{"compound": "Mg4PdIn2", "space_group": "No. 65", "method": "DFT-r2SCAN", "formation energy [eV per atom]": -0.25}